{"compound": "Zr2Ta2CoIrSi4", "space_group": "C222", "method": "MGGAC", "average DOS within approximately ±0.4 eV of the Fermi level [states/eV per atom]": 0.676, "spin polarization P close to the Fermi level [%]": -0.47, "largest on-site spin moment [μB]": 1.482}
{"compound": "BaGaSi", "space_group": "P-6m2, hexagonal", "method": "HSE", "average DOS within approximately ±0.4 eV of the Fermi level [states/eV per atom]": 0.371, "enthalpy of mixing ΔH_mix from the P-3m1 end members BaSi2 and BaGa2 [meV per atom]": -46.25}
{"compound": "HfPt6Sr3Ti2", "space_group": "Cmmm, orthorhombic", "method": "AM05", "average DOS within approximately ±0.4 eV of the Fermi level [states/eV per atom]": 0.635}
{"compound": "ZrNb3S8", "space_group": "P-3m1", "method": "rev-vdW-DF2", "average DOS within approximately ±0.4 eV of the Fermi level [states/eV per atom]": 0.522}
{"compound": "W2TiMoS8", "space_group": "Pmm2", "method": "HSE", "average DOS within approximately ±0.4 eV of the Fermi level [states/eV per atom]": 0.172}
{"compound": "La3Zn3Si2Ge", "space_group": "R32", "method": "r²SCAN", "average DOS within approximately ±0.4 eV of the Fermi level [states/eV per atom]": 0.596, "highest Gamma-point phonon wavenumber of the calculated cell [1/cm]": 328.0, "enthalpy of mixing ΔH_mix from the P-6m2 end members LaZnSi and LaZnGe [meV per atom]": -0.796}
{"compound": "BaCaAu4Si4", "space_group": "Cmmm", "method": "HSEsol", "average DOS within approximately ±0.4 eV of the Fermi level [states/eV per atom]": 0.275, "enthalpy of mixing ΔH_mix from the I4/mmm end members CaAu2Si2 and BaAu2Si2 [meV per atom]": 12.58}
{"compound": "Al2NbS8Ta", "space_group": "Immm, orthorhombic", "method": "r²SCAN", "average DOS within approximately ±0.4 eV of the Fermi level [states/eV per atom]": 0.154}
{"compound": "BiIn6Sb2SeTe2", "space_group": "C2/m, monoclinic", "method": "HSE", "average DOS within approximately ±0.4 eV of the Fermi level [states/eV per atom]": 0.304}
{"compound": "Al2In4N3Sb3", "space_group": "P3m1, trigonal", "method": "LDA", "average DOS within approximately ±0.4 eV of the Fermi level [states/eV per atom]": 0.235}
{"compound": "Y2InGaSe", "space_group": "Cm", "method": "HSE", "average DOS within approximately ±0.4 eV of the Fermi level [states/eV per atom]": 0.185, "enthalpy of mixing ΔH_mix from the R-3m end members Y2Ga2Se and Y2In2Se [meV per atom]": 12.42}
{"compound": "Mn3GaN", "space_group": "P4/mmm", "method": "HSE12s", "remark": "not the ground state", "average DOS within approximately ±0.4 eV of the Fermi level [states/eV per atom]": 0.314, "largest on-site spin moment [μB]": 4.182, "measured": "Mn3GaN (cubic, Pm-3m): ordered moment = 2.34 μB (for Mn, 4.2 K)"}